Calculated properties

aqueous cleavage of the Si-O bond of Si(C3H7)(OH)2-OSiH3 (a cluster model of a low-k film or a silane's monolayer) by acid hydrolysis with H3O⁺, with 3 extra explicit water molecules and 1 M etchant, via an associative route by ωB97M-V/SMD//B3LYP-D4 (remark: this method missed its lab check; probably too high, as the hydronium must stay beside the bond) -> Gibbs energy barrier at 25 °C (largest rise from the reactants or any minimum reached first) 89.4 kJ/mol, log10 of the Eyring rate per bond in s⁻¹ (25 °C, 1 mol/L of etchant) -2.9, log10 of the second-order Eyring rate constant per bond in L mol⁻¹ s⁻¹ (25 °C, dilute limit) -2.9
the aqueous cleavage of the Si-N bond of Si(NH2)2F-NH2 (a cluster model of silicon nitride) by acid hydrolysis with H3O⁺, 3 further explicit waters, etchant at 1 mol/L, an alternative to the lowest path found, associative path by ωB97M-V/SMD//B3LYP-D4 (remark: this method missed its lab check; ωB97M-V's Si-N barriers are far below those from measured etch rates) -> Gibbs energy barrier at 25 °C (largest rise from the reactants or any minimum reached first) 51.9 kJ/mol
cleavage of the Si–C bond in Si(OH)F2-CH3, a molecular model of low-k organosilicate glass, by the HF2⁻ ion in water, 3 additional explicit water molecules, 1 M etchant, associative pathway, not the lowest path found by DLPNO-CCSD(T)/CBS//B3LYP-D4 plus ωB97M-V/SMD solvation (remark: this method missed its lab check) -> Gibbs energy barrier at 25 °C (largest rise from the reactants or any minimum reached first) 144.8 kJ/mol
Si–O bond cleavage in the silicon oxynitride cluster model Si(NHSiH3)2(OH)-OSiH3 by HF together with H3O⁺ in aqueous solution, 3 extra explicit H2O, [preassociated etchant] = 1 M, associative mechanism by r2SCAN-D4/SMD//B3LYP-D4 (remark: this method missed its lab check) -> Gibbs energy barrier at 25 °C (largest rise from the reactants or any minimum reached first) 38.8 kJ/mol, log10 of the Eyring rate per bond in s⁻¹ (25 °C, 1 mol/L of preassociated etchant) 6.0
the aqueous cleavage of the Si-O bond of Si(OH)3-OSO2OH (a cluster model of SiO2 in sulfuric acid) by H3PO4, 3 further explicit waters, etchant at 1 mol/L, associative path by ωB97M-V/SMD//B3LYP-D4 (remark: this method missed its lab check) -> Gibbs energy barrier at 25 °C (largest rise from the reactants or any minimum reached first) 36.5 kJ/mol, log10 of the Eyring rate per bond in s⁻¹ (25 °C, 1 mol/L of etchant) 6.4
aqueous-phase rupture of the Si–O linkage in Si(OSiH3)3-OH, a cluster mimicking SiO2, by HF2⁻ in the presence of NH4⁺, with 3 extra waters treated explicitly, 1 mol L⁻¹ preassembled etchant, via an associative path other than the lowest path identified by ωB97M-V/SMD//B3LYP-D4 (remark: this method missed its lab check) -> Gibbs energy barrier at 25 °C (largest rise from the reactants or any minimum reached first) 55.4 kJ/mol
Si–N bond cleavage by aqueous HF2⁻ in the silicon nitride cluster model Si(NH2)F2-NHSiH3, with 3 extra explicit water molecules and 1 M etchant, via an associative route by LC-ωPBE-D3(BJ)/SMD//B3LYP-D4 (remark: this method missed its lab check; ωB97M-V's Si-N barriers are far below those from measured etch rates) -> Gibbs energy barrier at 25 °C (largest rise from the reactants or any minimum reached first) 38.5 kJ/mol, log10 of the Eyring rate per bond in s⁻¹ (25 °C, 1 mol/L of etchant) 6.1
the aqueous cleavage of the Hf-O bond of Hf(OH)3-OAl(OH)2(H2O) (a cluster model of doped or mixed HfO2) by HCl, 3 further explicit waters, etchant at 1 mol/L, its parts already together, a path on which the metal first binds the new group by ωB97M-V/C-PCM//B3LYP-D4 (remark: this method missed its lab check; the metal has fewer neighbors than in many solids, so may react far more easily than its film; the metal may hold too few waters; ωB97M-V's barriers on metals are below measured ones; forms with a further bridge, which can be much lower, were left out) -> Gibbs energy barrier at 25 °C (largest rise from the reactants or any minimum reached first) 59.9 kJ/mol, log10 of the Eyring rate per bond in s⁻¹ (25 °C, 1 mol/L of preassociated etchant) 2.3